Formula, Symmetry, System, Theory, Remark, Result
Ag2Cu2Te4Ti, I-42m, -, MACE-MPA-0 (machine-learned potential), without LO-TO splitting, top optical phonon 236 cm⁻¹
Mg5Cd3C4, P-43m, -, r2SCAN meta-GGA, -, mean electron mass 0.06 electron masses
AlBi2GaO6, Cm, -, r2SCAN meta-GGA, -, mean electron mass 0.37 electron masses
Br3CsIn, Imm2, -3% biaxial strain parallel to (001), DFT (PBEsol), without LO-TO splitting, top optical phonon 231 cm⁻¹
ILaO4Sb2, P4/mmm, -, DFT (PBEsol), -, elastic constant C13 35.00 GPa; elastic constant C33 83.34 GPa; elastic constant C44 25.14 GPa; Poisson's ratio (Hill average) 0.269; longitudinal speed of sound in a polycrystal 4.310 km/s; transverse speed of sound in a polycrystal 2.421 km/s
PSc2, P4/nmm, -, r2SCAN meta-GGA, -, energy of formation -1.18 eV per atom
Cu2InBSe4, I-4, -, DFT (PBEsol), -, hole mass (harmonic mean over directions) 0.188 m_e; shear modulus (Hill average) 31.51 GPa; Young's modulus (Hill average) 83.32 GPa; elastic constant C11 105.2 GPa; elastic constant C12 61.34 GPa; elastic constant C13 65.25 GPa
Br6Mo, R-3, pressurized to 4 GPa, r2SCAN+rVV10, -, volume 24.9 Å³ per atom